According to r2SCAN+rVV10, trifluoroacetylacetone (enol) adsorbed on α-cristobalite SiO2(101) with 2.4 OSiMe3 and 2.4 OH per nm² (coverage 0.61 per nm², reacted: C6H8O2F3 (with CH3 from the surface, on Si), 1 O-H bond opened and 1 O-H bond formed) (remark: not checked against measurements; one of several forms of this termination; other products may be lower) has a reactive adsorption energy relative to the gas-phase molecule (negative = exothermic) of -1.55 eV.
According to r2SCAN+rVV10, NF3 adsorbed on Si(100)-(2×1), with one OH and one H on each dimer, and every OH on the same side of the row (coverage 0.85 per nm², reacted: split into N (on Si) and 3 × F (on Si), 3 F-N bonds opened) (remark: not checked against measurements; other products may be lower) has a reactive adsorption energy relative to the gas-phase molecule (negative = exothermic) of -10.48 eV.